| Compound | Space group | System | Method | Remark | Result |
|---|---|---|---|---|---|
| Zr3TaN4 | R-3m | neutral Zr_Ta, 32-atom host supercell | SG4 | - | density of states within about 0.4 eV of the Fermi energy 0.340 states/eV per atom |
| Cs2WClBr5 | I4mm | - | optB88-vdW | - | density of states within about 0.4 eV of the Fermi energy 0.852 states/eV per atom |
| PtAgBi2O6 | R3 | - | GGA-PBEsol | - | density of states within about 0.4 eV of the Fermi energy 0.309 states/eV per atom |
| Mg3AgIn | Pm-3m | neutral Ag-on-In antisite, 30-atom cell | HSEsol | - | density of states within about 0.4 eV of the Fermi energy 0.287 states/eV per atom |
| Ge2Sb3O10 | C2/m | - | r²SCAN | doubtful: the average over energy may be far from the value at the Fermi level itself, and can even change the other way | density of states within about 0.4 eV of the Fermi energy 0.188 states/eV per atom |
| NbCrTe5 | P21/m | - | r²SCAN | - | density of states within about 0.4 eV of the Fermi energy 0.258 states/eV per atom; electron spin polarization in an energy window around EF 24.85 %; maximum site-projected spin moment 3.162 μB |
| CaAu5 | P6/mmm | - | r²SCAN | doubtful | density of states within about 0.4 eV of the Fermi energy 0.359 states/eV per atom |
| Hf2Ti2N3 | P-1 | neutral Hf-on-Ti antisite, 35-atom cell | r²SCAN | - | density of states within about 0.4 eV of the Fermi energy 0.402 states/eV per atom |
| Mo2C | P-31m | P_C (site 2 of 2), 1 in every 9 substituted | r²SCAN | - | density of states within about 0.4 eV of the Fermi energy 0.645 states/eV per atom |
| Ba2Ru7O18 | P-1 | Co_Ru (site 3 of 4), 1 in every 7 substituted | GGA-PBEsol | - | density of states within about 0.4 eV of the Fermi energy 0.650 states/eV per atom; electron spin polarization in an energy window around EF -1.02 %; net spin magnetization integrated over the cell 1.145 μB; maximum site-projected spin moment 0.327 μB |
| MgSc3Pt2 | Pmc2_1 | neutral Pt_Mg, 24-atom host supercell | optB88-vdW | - | density of states within about 0.4 eV of the Fermi energy 0.812 states/eV per atom |
| Cu3AsSSe3 | Cm | Bi_As, 1 in every 4 substituted | LDA | - | density of states within about 0.4 eV of the Fermi energy 0.441 states/eV per atom |
| K3NiO2 | P4_2/mnm | - | GGA-PBEsol | - | density of states within about 0.4 eV of the Fermi energy 0.470 states/eV per atom; electron spin polarization in an energy window around EF -98.34 %; maximum site-projected spin moment 0.748 μB |
| PuPt5 | F-43m | Au substituting for Pt (6-fold site), 1 in 20 | GGA-PBEsol | not the ground state | density of states within about 0.4 eV of the Fermi energy 1.695 states/eV per atom; electron spin polarization in an energy window around EF 63.30 %; maximum site-projected spin moment 4.580 μB |
| Ca2Zn4InGa3 | C222 | Li_Zn (site 1 of 3), 1 in every 12 substituted | GGA-PBEsol | - | density of states within about 0.4 eV of the Fermi energy 0.355 states/eV per atom |
| β-MoGe2 | I4/mmm | Nb substituting for Mo, 1 in 9 | HISS | - | density of states within about 0.4 eV of the Fermi energy 0.166 states/eV per atom |